r2SCAN+rVV10 gives a substitutional Si impurity at the Se site in GeAsSe (space group Pnna) a nearest-neighbor Si-Ge distance (charge state -2) of 2.39 Å and an off-center displacement of Si (charge state -2) of 0.40 Å.

r2SCAN molecular dynamics gives the recoil ejection of N from the surface of β-Si3N4(0001) with OH and NH coverages of 6.0 and 6.0 nm⁻² (outward normal impulse on the nitrogen atom, bound to the surface via 3 silicon neighbors and recessed 1.18 Å from the highest atom, 1.50 nm² simulation cell at 0 K) (remark: not checked against measurements) an estimated outward translational energy of the desorbed N atom after a recoil of 14.17 eV of 0.19 eV and an estimated outward translational energy of the desorbed N atom after a recoil of 16.63 eV of 3.40 eV.

scalar-relativistic r2SCAN predicts that an isolated pair of neutral Se and Xe atoms (lowest electronic state found, positive if the Xe end is positive) has an electric dipole moment at an internuclear distance of 0.3 Å of -3.15 D, an electric dipole moment at an internuclear distance of 0.35 Å of 1.06 D, an electric dipole moment at an internuclear distance of 0.4 Å of -1.64 D, an electric dipole moment at an internuclear distance of 0.45 Å of -2.33 D, an electric dipole moment at an internuclear distance of 0.5 Å of -0.24 D and an electric dipole moment at an internuclear distance of 0.6 Å of -0.01 D.

rev-vdW-DF2 gives an ordered monolayer of the alkyne C20H38 (R-C≡CH → RCC* + ½ H2, R = octadecyl) on (111) face of bare copper (Γ = 4.55 molecules nm⁻², 1/cell) (remark: this kind of calculation missed its lab check; such tilts were far too large) an off-normal tilt of the molecular chains of 40 degrees.

r2SCAN + T-matrix and Boltzmann transport predicts that a substitutional Ge impurity at the C site in 4H-SiC (4H phase, 1×10²⁰ cm⁻³ defects on C h sites, charge state +1, 1 unpaired spin each, without free-carrier scattering, orientationally averaged) (remark: this method missed its lab check on dopants that give free carriers; the defect's scattering is probably a little low; leaves out scattering by the defect's spin or reorientation; rough, as its electronic state depends on the k-points) has a κL at 200 K of 236 W m⁻¹ K⁻¹, a κL at 400 K of 113 W m⁻¹ K⁻¹ and a κL at 600 K of 79.2 W m⁻¹ K⁻¹.

rev-vdW-DF2//r2SCAN+rVV10 predicts that Br/Au(100) with 11.9 Br atoms nm⁻² adsorbed on the originally clean surface (periodic surface cell, 1.34 nm² in area) (remark: a rebuilt layer, which a real surface needn't reach; r2SCAN+rVV10 missed its lab check on level shifts) has an E_vac − EF of 6.15 eV and a change in work function from the unmodified surface of 0.84 eV.

rev-vdW-DF2 gives AlClI2* → AlClI* + I* on Al/Co-terminated CoAl(110) (remark: this method missed its lab check) a transition-state energy referenced to the vapour-phase reactant of -3.38 eV.

r2SCAN predicts that hydrogen solute at the Σ5 (210)[001] coincidence-site-lattice symmetric tilt boundary in bcc tungsten (1 solute atom per 0.90 nm²) (remark: only its sign was checked against measurements) has a ΔW_sep per solute atom (Rice-Wang), solute at the most stable site of either fracture surface, negative for embrittlement of -0.90 eV and an areal change in separation energy caused by the solute, for the most favorable site on either fracture surface of -0.16 J/m^2.

ωB97X-D3(BJ) gives the gas-phase oxidative addition MoHCp(CO)2 + NH3 → MoH2(NH2)Cp(CO)2 (remark: a species has a lower, rearranged form) a S(products) − S(reactants) at 298 K and 1 bar of -152.3 J/(mol K) and a vibrational zero-point term in ΔrH of 1.2 kJ mol⁻¹.

rev-vdW-DF2 gives the decomposition of surface-bound PF2O to surface-bound PF2 and oxygen adatom on Ru(0001) (remark: this method missed its lab check) a reaction barrier measured from the adsorbed reactant of 1.11 eV.

r2SCAN predicts that a V_O filled by two H in amorphous In-Ga-Zn-O, In:Ga:Zn = 3:1:1 (mean across sites, EF at CBM, reservoirs ½O2 and ½H2) (remark: a learned potential made the glass; not checked against measurements) has an E_form, charge state +2 of 1.97 eV and an E_form, charge state 0 of 3.95 eV.

ωB97M-V//ωB97X-D3(BJ) gives the gas-phase dissociation (CF3)2C=CH2 → (CF3)2CCH + H (parent molecule: hexafluoroisobutene) (remark: not checked against measurements) a bond strength (BDE, 0 K) of 4.88 eV.

r2SCAN+rVV10 gives interstitial Na in InAs a Bader charge on Na for defect charge state q = +1 of 0.80 e.

HSE06 on r2SCAN geometries gives the P-4m2 phase of Si3Ge with gallium substituted for 6.25% of its germanium atoms (7.5×10²⁰ dopants per cm³) (ordered alloy, neutral dopants in a periodic supercell, undoped r2SCAN lattice parameters, without SOC) (remark: not checked against measurements) a hole Fermi energy measured down from the top of the valence band of 0.287 eV and a conduction band edge energy measured from the Fermi level of 1.116 eV.

scalar-relativistic r2SCAN gives the carbon–neon neutral-atom pair in isolation (lowest electronic state found, unrestricted calculation) a ⟨S²⟩ value at R = 2.2 Å of 2.01 and a ⟨S²⟩ value at R = 2.4 Å of 2.01.

r2SCAN+rVV10 gives a surface Al atom (bonded to 3 O, and to C of the adsorbate; 0.5 Å above the adsorbate-free surface's top heavy atom) beside reacted AlMe2(OiPr) (split into C4H10AlO (on Al and O) and CH3 (on Al)) on bare α-Al2O3 (0001) substrate (surface coverage 0.73 nm⁻²) (remark: other products may be lower) an Al-O bond length (min) of 1.74 Å, a max. Al-O bond distance of 1.84 Å and a distance from surface Al to the bonded C atom of the adsorbate of 2.00 Å.

r2SCAN with half a core hole predicts that an O atom (neighbours Ga at 1.82 Å (which has 4 O), In at 2.18 Å (6 O), In at 2.21 Å (6 O); 2.76 Å from the defect) at an O vacancy (charge 0; the missing O was bonded to 2 In and 1 Zn; nearest metals In at 1.4 Å, In at 2.1 Å, Zn at 2.2 Å, In at 3.2 Å and Zn at 3.3 Å) in a-In–Ga–Zn–O with cation ratio In:Ga:Zn = 5:1:3 (remark: such values missed their lab check; a learned potential made the glass) has an O K-edge XANES onset shift (same atom, with defect minus without) of -0.01 eV and an O K-edge absorption centroid shift relative to the same atom without the defect of -0.17 eV.

harmonic transition-state theory on RPBE//rev-vdW-DF2 gives cyclo[CH2CH2CH2CH2CH2]* + * → cyclo[CH2CH2CH2CH2CH]* + H* over Co(0001) a common logarithm of the rate constant of the back reaction in s⁻¹ per site, at 300 °C and unit coverages of 9.2 and a log10 of the reaction probability per gas-surface collision at 300 °C of -15.6.

r2SCAN+rVV10 gives a 4-atom In cluster on TiN(111) capped by 1 ML O occupying the N sites of the following layer (minimum-energy configuration found, non-reacted with the surface) (remark: this method missed its lab check; an idealized termination) an Eb = [n E_adatom/slab − E_cluster/slab − (n − 1) E_slab]/n of -0.24 eV, a detachment energy of one atom to an isolated adatom of -0.42 eV, a cohesive energy per atom of the adsorbed cluster, including its bonding to the surface, vs. free atoms (positive = bound) of 2.52 eV and a dissociation energy into adsorbed 2-atom and 2-atom clusters of -0.48 eV.

B2GP-PLYP-D3(BJ)//ωB97X-D3(BJ) predicts that the gas-phase dissociative electron attachment e⁻ + IrCl2 → IrCl⁻ + Cl (remark: not checked against measurements; a ground state's spin is unsure) has a thermochemical threshold at 0 K of 2.03 eV.

PBEsol ΔSCF on r2SCAN+rVV10 geometries gives a C atom (bonded to 3 H and C; C-C 1.53 Å; one of 2 alike) of intact adsorbed GaEt3 on pristine p(2×2)-reconstructed Si(100) with buckled dimers (surface coverage 0.85 nm⁻²) (remark: not checked against measurements; at best metastable, as a reacted form is lower) a C 1s binding energy shift relative to C bonded to 3 H and C in gas-phase GaEt3 of -1.44 eV.

rev-vdW-DF2 gives the elementary step CNH* → NH* + C* on CoSi2(110) with mixed Co/Si termination (remark: not checked against measurements) a reaction energy for separately adsorbed reactants and products of -0.45 eV.

B2GP-PLYP-D3(BJ)//ωB97X-D3(BJ) predicts that dissociative ionization of gas-phase SiCl3(NH2) by electron impact to give SiCl2(NH2)⁺ + Cl + 2e⁻ (remark: not checked against measurements) has a thermochemical threshold at 0 K of 11.64 eV.

DD-RSH-CAM predicts that a substitutional Sb impurity at the Mg site in sellaite (MgF2) (remark: an unsure finite-size correction; the host's gap may be too wide) has a trap level Et − Ev (4-/5-) of 13.40 eV and a trap depth Ec − Et (4-/5-) of 0.80 eV.